First-principles data

| crystal | space group | system | measured | functional | remark | heat of formation [eV atom⁻¹] |
|---|---|---|---|---|---|---|
| In4B2P3As3 | No. 156 | - | - | PBEsol | - | 0.1 |
| SnGa2NiAg2La3 | No. 46 | - | - | r2SCAN | - | -0.5 |
| Pb7Sn2 | P-31m | - | - | r2SCAN | - | 0.0 |
| VTl2F4 | I4/mmm | - | - | r2SCAN | - | -2.4 |
| Y4CPb2 | No. 139 | - | - | SCAN+rVV10 | doubtful: it includes the strain energy of another functional's geometry | -0.9 |
| Ge5SSe3Te | R3m | - | - | r2SCAN | - | -0.1 |
| InB3P4 | No. 115 | - | - | r2SCAN | - | -0.2 |
| NiCuNb | No. 28 | - | - | r2SCAN | - | 0.0 |
| NbHf2Ge2 | No. 127 | - | - | AM05 | doubtful: it includes the strain energy of another functional's geometry | -0.8 |
| In2PdRh | No. 123 | P4/mmm (form 1) before relaxation | - | PET-OMat-S (machine-learned potential) | - | -0.4 |
| CuZnHgBSe4 | I-4 | - | - | PBEsol+D3(BJ) | doubtful: it includes the strain energy of another functional's geometry | -0.2 |
| AlCo3Fe2 | No. 12 | - | - | PET-OMat-S (machine-learned potential) | - | -0.2 |
| Nb5Ta3N8 | No. 156 | - | - | LDA | doubtful: it includes the strain energy of another functional's geometry | -1.6 |
| GaFe5 | No. 123 | - | - | AM05 | doubtful: it includes the strain energy of another functional's geometry | 0.0 |
| CoHf4P | No. 124 | - | - | optB88-vdW | - | -0.6 |
| WZrRuN2 | No. 160 | - | - | PBEsol | - | -0.6 |
| Al2GaS3 | C2/m | - | - | r2SCAN+D3(BJ) | - | -1.0 |
| Pb4Fe3Mn | No. 146 | - | - | PET-OMat-S (machine-learned potential) | - | 0.5 |
| Nb2PdSe4 | C2/m | - | - | r2SCAN | - | -0.8 |
| Mg2GeSe4 | No. 227 | - | - | optB88-vdW | doubtful: it includes the strain energy of another functional's geometry | -0.8 |
| Co2FeHf2 | No. 71 | - | - | r2SCAN | doubtful: it includes the strain energy of another functional's geometry | -0.2 |
| Au3Cu | P63/mmc | - | Au3Cu (phase not stated): formation enthalpy -16.1 kJ/mol (298 K) | HSE06 | - | 0.0 |
| CuAuPd6 | No. 123 | - | - | MACE-MPA-0 (machine-learned potential) | - | -0.1 |
| Ta3Co7NiAl | P3m1 | - | - | r2SCAN | - | -0.2 |